DFT results

compound	space group	case	functional	remark	result
trigonal Hf₂N₂Se	P-3m1, #164	-	DFT-PBEsol	-	hole mass (harmonic mean over directions) 0.377 m_e; shear modulus (Hill average) 88.07 GPa; Young's modulus (Hill average) 225.6 GPa; elastic constant C11 295.0 GPa; elastic constant C12 149.0 GPa
Ba2PbGeF12	C2/m	-	SCAN	-	hole mass (harmonic mean over directions) 3.284 m_e
cubic Tl₂TeCl₆	Fm-3m, #225	-	DFT-PBE	-	hole mass (harmonic mean over directions) 6.405 m_e
rhombohedral Ga₄Al₃As₇	R3m, #160	-	DFT (LDA)	-	hole mass (harmonic mean over directions) 0.131 m_e
rhombohedral GaInSc₂Se₆	R3, #146	under biaxial strain of +1% in the (0001) plane	DFT-PBE	doubtful: the gap is so narrow that the bands may be inverted	hole mass (harmonic mean over directions) 0.647 m_e
rhombohedral SrBaF₄	R-3m, #166	-	optB88-vdW	doubtful	hole mass (harmonic mean over directions) 3.863 m_e
orthorhombic Ti₃SrCa₂O₉	Amm2, #38	under uniaxial strain of -4.5% in the [100] direction	DFT-PBEsol	-	hole mass (harmonic mean over directions) 1.290 m_e; energy relative to the unstrained cell 19.24 meV/atom; uniaxial stress, positive in tension -11.02 GPa
monoclinic AlGa₅N₆	Cm, #8	-	LAK	-	hole mass (harmonic mean over directions) 0.511 m_e
trigonal Ga₂AlIn₃P₆	P31m, #157	-	vdW-DF-cx	-	hole mass (harmonic mean over directions) 0.243 m_e
GaAlO3	R3c	-	DFT-PBEsol	-	hole mass (harmonic mean over directions) 1.478 m_e
InGaAl2Se6	Cm	+1.2% biaxial strain in the (001) plane	GLLB-SC	doubtful	hole mass (harmonic mean over directions) 0.796 m_e
SrTiO3	P4mm	-	DFT-PBEsol	doubtful	hole mass (harmonic mean over directions) 1.150 m_e